Task: estimate the HSE06-D3(BJ)//r2SCAN+rVV10 result for the reaction Sn-O-H* + InMe3 → Sn-O-InMe2* + CH4 (next cycle's ligand exchange; following O-H* + SnCl4 → O-SnCl3* + HCl and then O-SnCl3* + H2O → O-SnCl2(OH)* + HCl and then O-SnCl2(OH)* + H2O → O-SnCl(OH)2* + HCl and then O-SnCl(OH)2* + H2O → O-Sn(OH)3* + HCl; the grafted Sn is bonded to one O and one OH of the surface) on low-cristobalite SiO₂(101) carrying 4.9 single (Q³) SiOH groups per 100 Å² (1.63 nm² surface cell) (remark: not checked against measurements; the starting surface has a lower form).
Answer: adsorption energy before reaction (negative if bound) -0.98 eV

Task: estimate the RPBE//r2SCAN+rVV10 result for the reaction Si-H* + Ti(NMe2)4 → Si-NMe2* + TiH(NMe2)3 (ligand's swap with surface hydrogen) on Si(100)-2×1 fully terminated by H–Si–Si–H dimers (1.18 nm² surface cell) (remark: not checked against measurements).
Answer: adsorption energy before reaction (negative if bound) 0.45 eV, reaction energy (from the separated reactants to the separated products) 0.74 eV, reaction energy (from the separated reactants to the adsorbed products, before desorption) 1.93 eV and desorption energy of the gaseous product -1.19 eV

Task: estimate the rev-vdW-DF2//r2SCAN+rVV10 result for the etch step (*Ge)2(*GeH)Ge(SH) + HF(g) → (*Ge)2GeF(SH) + *GeH2 (HF breaking the Ge-Ge dimer bond) on Ge(100)-(2×1), with one SH and one H on each dimer, and every SH on the same side of the row (at a site where one Ge atom starts bonded to S at 2.26, Ge at 2.45, Ge at 2.46, Ge at 2.50 Å, 1.28 nm² cell) (remark: not checked against measurements).
Answer: adsorption energy before reaction (negative if bound) -0.45 eV and reaction energy (from the separated reactants to the product) -0.26 eV